Computed values

r2SCAN+rVV10 predicts that the perovskite compound LaAlO$_3$ ((001) film coherently strained by +3% in plane, Imma space group) (remark: not checked against measurements) has an O weight at the valence band maximum (VBM) of 0.96, a CBM La fraction of 0.88 and a CBM O fraction of 0.12. rev-vdW-DF2 on r2SCAN+rVV10 geometries predicts that the reaction C=C + HF → C(F)-CH of one molecule with one C=C bond in hydrogen-containing amorphous carbon (36 at.% H, cell formula C$_{96}$H$_{54}$) (site-averaged over 3 representative bonds) (remark: barely checked against measurements; the glass is a bond-switching model; probably about 0.2 eV too low, to judge by coupled cluster on molecules) has a transition-state energy relative to the gas-phase molecule and pristine glass of 1.77 eV and an E$_a$ (from the molecule's lowest state next to the bond) of 1.67 eV. r²SCAN predicts that H interstitial in a stack of monoclinic HfO$_2$(010) between two W(110) electrodes (d = 2.0 Å from the electrode's outermost plane, interface 1, 9.4×10¹³ cm^-2) (remark: one site in one model; not checked against measurements) has an E^f at E$_F$ of the metal electrode, vs. H$_2$ molecules of -0.88 eV. r²SCAN predicts that Si$_2$Ti (No. 70) (C54-type structure, setting with b < a < c, [100] tensile loading, remaining stresses relaxed to zero) has a true axial stress σ$_t$ under 1% tensile strain of 3.13 GPa, a true axial stress σ$_t$ under 2.5% tensile strain of 7.36 GPa, a true axial stress σ$_t$ under 5% tensile strain of 13.1 GPa, a true axial stress σ$_t$ under 7.5% tensile strain of 17.3 GPa, a true axial stress σ$_t$ under 8.8% tensile strain of 19.0 GPa and a true axial stress σ$_t$ under 10% tensile strain of 20.3 GPa. r²SCAN predicts that HfO$_2$:Nd (Pca2₁, 12.5% cation-site substitution, 3.12% of O sites vacant for charge balance) (zero pressure, one Hf$_{28}$Nd$_4$O$_{62}$ SQS) (remark: not checked against measurements; the polar phase is strongly distorted) has a mean high-frequency relative permittivity of 4.62. rev-vdW-DF2 gives the reaction NbF5(g) + Si2Cl6(g) + 11/2 H2(g) → NbSi2(s) + 6 HCl(g) + 5 HF(g) (remark: this method missed its lab check, putting depositions too far uphill) an E$_{elec}$(products) − E$_{elec}$(reactants) of 7.42 eV, a free energy of reaction, ΔG$_r$, at 200 °C and a partial pressure of 1 bar for each gas of 5.24 eV, a free energy of reaction, ΔG$_r$, at 300 °C and a partial pressure of 1 bar for each gas of 4.73 eV and a free energy of reaction, ΔG$_r$, at 400 °C and a partial pressure of 1 bar for each gas of 4.22 eV. HSE gives Li$_2$Si (No. 166) (r2SCAN lattice parameters and atomic positions) an a-axis ρ₀λ figure of merit in the constant-mean-free-path approximation of 17.6 ×10⁻¹⁶ Ω m², a resistivity–mean free path product for transport along c, constant-λ approximation of 64.9 ×10⁻¹⁶ Ω m² and a resistivity × mean free path (constant MFP, based on direction-averaged conductivity) of 23.2 ×10⁻¹⁶ Ω m². r2SCAN+rVV10 on r2SCAN geometries gives interstitial Na in amorphous Zr$_2$Al$_2$O$_7$ (q = +1, mean over supercells) (remark: not checked against measurements; a learned potential made the glass) an E$_m$ for migration 10 Å away from the lowest-energy site of 2.32 eV. HSE predicts that Cu$_6$P$_5$Sr$_2$ (No. 139) (r2SCAN lattice parameters and atomic positions) has an a-axis ρ₀λ figure of merit in the constant-mean-free-path approximation of 30.9 ×10⁻¹⁶ Ω m², a resistivity–mean free path product for transport along c, constant-λ approximation of 44.8 ×10⁻¹⁶ Ω m² and a resistivity × mean free path (constant MFP, based on direction-averaged conductivity) of 34.5 ×10⁻¹⁶ Ω m². ωB97M-V//PBE0-D3(BJ) gives gaseous Pt(dmamp)2 (dmamp: 1-dimethylamino-2-methyl-2-propoxo) a ground-state multiplicity of 1. PBE0-D3(BJ)//ωB97X-D3(BJ) gives gaseous AlMe(AsH3) (name: (arsine)(methyl)aluminium) (remark: not checked against measurements) a vertical ionization energy of 7.06 eV and an adiabatic ionisation potential (AIP) of 6.59 eV. LAK on r2SCAN geometries gives a Ga atom (bonded to 4 O; to 5 O without the defect; 3.57 Å from the defect) at interstitial H (charge +1; as a hydroxyl; nearest metals In at 2.6 Å, In at 2.6 Å, In at 2.9 Å, In at 3.2 Å and Ga at 3.4 Å) in amorphous indium gallium oxide with an atomic In:Ga ratio of 2:1 (remark: such values missed their lab check; a learned potential made the glass) a C_Q (e²qQ/h) of ⁷¹Ga of 24.1 MHz. rev-vdW-DF2//PBE0-D3(BJ) predicts that the gas-phase reaction Al(dmap)Cl2 → AlCl2 + dmap (dmap: 1-dimethylamino-2-propoxide) (remark: not checked against measurements) has a heat of reaction, ΔH, at 298 K of 521.4 kJ mol⁻¹. r2SCAN + SOC + a Boltzmann size-effect model gives L12 Rh$_3$V (single-crystalline, specularity parameter p = 0, average over crystal orientations) (remark: not checked against measurements; its bulk resistivity comes from a calculation that missed its lab check) an electrical resistivity at T = 295 K for a square cross-section interconnect line with 5 nm width of 29.0 uOhm cm, an electrical resistivity at T = 295 K for a square cross-section interconnect line with 10 nm width of 19.7 uOhm cm, an electrical resistivity at T = 295 K for a square cross-section interconnect line with 20 nm width of 15.0 uOhm cm and an electrical resistivity at T = 295 K for a square cross-section interconnect line with 50 nm width of 12.2 uOhm cm. HSE predicts that a Ga interstitial ($\mathrm{Ga_{i}}$) in GaN (charge +2, spin 1/2, about C3v symmetry, nucleus: N with 5 Ga at 1.95 to 2.23 Å, 1.95 Å from the atom with the most spin, mean of 3 alike) has a nitrogen-14 hyperfine interaction tensor eigenvalue closest to zero of 29.7 MHz, a nitrogen-14 hyperfine interaction tensor eigenvalue with the middle absolute value of 29.7 MHz, an A(¹⁴N) principal value (largest in magnitude) of 39.8 MHz and a core-polarization contribution to the ¹⁴N isotropic hyperfine coupling constant of -2.76 MHz. PBEsol ΔSCF on r2SCAN geometries predicts that As on Ga's site next to N on As's site in zinc-blende GaAs (F-43m) (charge 0, atom: N with 3 Ga at 1.92 to 1.93 Å, part of the defect) (remark: such values missed their lab check; one k-point can split like atoms by about 0.3 eV) has a N 1s binding energy minus that of nitrogen substituting for arsenic in charge state 0 of -1.24 eV. transition-state theory on rev-vdW-DF2//r2SCAN+rVV10 (no better than guessing on published processes) gives the initial uptake of MoCl5 after the inhibitor methanethiol (100 Pa; a layer with a one-molecule gap in each cell wherever it stays) on bare TiN(100) versus amorphous SiO2 with 4.1 OH per nm² (precursor at 10 Pa) (remark: this method missed its lab check on sticking probabilities; first steps on ideal surfaces, not a film's selectivity; one patch of a glass that a learned potential made; the limits are for a further step that takes 1 s or no time; the slab has a lower form; this approach missed its lab check on selectivity; uptake on SiO2 may be too low; uptake on TiN(100) is rough) a lower-bound estimate of the decadic logarithm of the uptake-rate ratio of TiN(100) to SiO$_2$ at 250 °C of -0.9, a lower-bound estimate of the decadic logarithm of the uptake-rate ratio of TiN(100) to SiO$_2$ at 400 °C of -3.9, an upper limit of the base-10 logarithm of the uptake rate on TiN(100) relative to SiO$_2$ at 250 °C of 2.0 and an upper limit of the base-10 logarithm of the uptake rate on TiN(100) relative to SiO$_2$ at 400 °C of 2.5. r2SCAN + a Boltzmann size-effect model gives cubic Sn$_3$Y ((110)-oriented single crystal, current in the (110) plane at 90° to [001], completely diffuse boundary scattering at the surfaces) (remark: not checked against measurements; its bulk resistivity comes from a calculation that missed its lab check; the phonons aren't converged) an electrical resistivity at T = 295 K for a square cross-section interconnect line with 5 nm width of 44.7 uOhm cm, an electrical resistivity at T = 295 K for a square cross-section interconnect line with 10 nm width of 36.1 uOhm cm and an electrical resistivity at T = 295 K for a square cross-section interconnect line with 20 nm width of 31.9 uOhm cm. HSEsol predicts that F in an interstitial position next to H in an interstitial position ($\mathrm{F_{i}}$–$\mathrm{H_{i}}$) in bixbyite In$_2$O$_3$ (No. 206) (energetically preferred configuration in each charge state) (remark: not checked against measurements) has a relaxation volume in charge state 0 of 9.4 Å³, a (dE_f/dε_∥)_min over orientations, (001) biaxial strain, tension positive, q = 0 of -128 meV/%, an upper bound over defect orientations of the formation energy change per unit tensile biaxial strain in the (001) plane, defect charge 0 of -91 meV/%, a dE_f/dε for uniaxial stress ∥ [110] (ε > 0 in tension, q = 0, min. over orientations) of -84 meV/% and a rate of change of the formation energy with uniaxial-stress tensile strain along [110], q = 0, highest value over orientations of 1 meV/%. transition-state theory on ωB97M-V//r2SCAN+rVV10 predicts that the reaction O-H* + Ru(EtCp)(NC4H4) → O-Ru(EtCp)* + pyrrole (Ru(EtCp)(NC4H4) = (ethylcyclopentadienyl)(pyrrolyl)ruthenium) on a-Al$_2$O$_3$ (7.2 OH/nm²) (1.11 nm² slab cell, gas phase at 10 Pa) (remark: r2SCAN+rVV10 missed its lab check on sticking probabilities; a lower path may exist; one patch of a glass that a learned potential made; the slab has a lower form) has an Arrhenius E$_a$ of the reaction from the adsorbed state at 250 °C of 2.06 eV, a log k (base 10, k in s⁻¹) for the surface reaction from the adsorbed state at 250 °C of -6.0, a log10(k$_{rev}$/s⁻¹) at 250 °C of 8.1 and a log10 of the reaction probability per impingement at T = 250 °C of -6.1. RPBE on r2SCAN geometries predicts that Co-site Mg ($\mathrm{Mg_{Co}}$) in CoSi$_2$ (No. 225) (chemical potentials bounded by the elemental phases or spontaneous vacancy formation, competing compounds not considered) (remark: not checked against measurements) has a Mg impurity formation energy in the Co-rich limit, referenced to bulk Mg of 3.51 eV and a Mg impurity formation energy in the Si-rich limit, referenced to bulk Mg of 2.27 eV. HSE06 on r2SCAN+rVV10 geometries predicts that Pbca-HfO$_2$ (antipolar orthorhombic polymorph) (in-plane cell vectors of the polar phase's (111) plane scaled by +1% biaxial strain, own orientation of lowest energy) (remark: not checked against measurements) has an energy above the polar Pca2_1 film of -9.2 meV per formula unit. r2SCAN with HSE06 band edges gives Bi on Ga's site in α-Ga2O3 (R-3c) (remark: spin-orbit coupling matters here, and is left out; a charge may not be stable; the host's gap may be too narrow) a (+/2+) thermodynamic transition level above the valence band edge of 2.25 eV, a (+/2+) thermodynamic transition level below the conduction band edge of 2.39 eV, a (0/+) thermodynamic transition level above the valence band edge of 2.46 eV and a (0/+) thermodynamic transition level below the conduction band edge of 2.18 eV. r²SCAN gives cation-codoped polar orthorhombic Hf$_{0.5}$Zr$_{0.5}$O$_2$ containing Gd (3.12% of cation sites) and Ta (3.12% of cation sites) (fully relaxed, one Hf$_{15}$Zr$_{15}$GdTaO$_{64}$ special quasirandom structure (SQS), single-domain, x_1 along the long axis and x_3 along P, with P referenced to fluorite) (remark: not checked against measurements) an elastic stiffness C$_{11}$ of 355 GPa, an elastic stiffness C$_{22}$ of 397 GPa, an elastic stiffness C$_{33}$ of 386 GPa, an elastic stiffness C$_{23}$ of 128 GPa, an elastic stiffness C$_{13}$ of 103 GPa and an elastic stiffness C$_{12}$ of 137 GPa.